Computed values

Calculations on HoNa₂SbS₄ (space group P2/m, monoclinic) with DFT (r2SCAN) yield a NN Ho–S separation of 2.73 Å, a NN Sb–S separation of 2.75 Å and a NN Na–S separation of 2.89 Å. Calculations on BaPdZrS3 (space group P21/m) with DFT (r2SCAN) yield a NN Pd–S separation of 2.37 Å, a NN Zr–S separation of 2.50 Å and a NN Ba–S separation of 3.15 Å.